When borosilicate glass B-O scission by OH⁻ (aqueous, cluster model B(OH)2-OSi(OH)3) (microsolvated by 2 extra waters, 1 mol/L etchant, associative route) is calculated with ωB97M-V/SMD//B3LYP-D4 (remark: this method missed its lab check), the electronic energy ΔE of the product complex referenced to the free reactants is -99.8 kJ mol⁻¹.

When Si-Si bond cleavage in SiF3-SiH2OH (a cluster model of silicon) by OH⁻ in aqueous solution (microsolvated by 3 extra waters, 1 mol/L etchant, associative route) is calculated with ωB97M-V/SMD//B3LYP-D4 (remark: this method missed its lab check), the electronic energy ΔE of the product complex referenced to the free reactants is -276.3 kJ mol⁻¹.

When the reaction in which peracetic acid oxidizes the Si–Ge bond of the SiGe model cluster SiF3–Ge(GeH3)3 in water (1 M etchant, +3 explicit H2O, multi-step oxidation) is calculated with ωB97M-V/SMD//B3LYP-D4 (remark: this method missed its lab check), the electronic energy ΔE of the product complex referenced to the free reactants is -508.4 kJ mol⁻¹.

When Si-Ge bond breaking by HF(aq) in SiGe modeled as a Si(GeH3)(OH)F-GeH3 cluster (microsolvated by 3 extra waters, 1 mol/L etchant, associative route) is calculated with ωB97M-V/SMD//B3LYP-D4 (remark: this method missed its lab check), the electronic energy ΔE of the product complex referenced to the free reactants is -139.5 kJ mol⁻¹.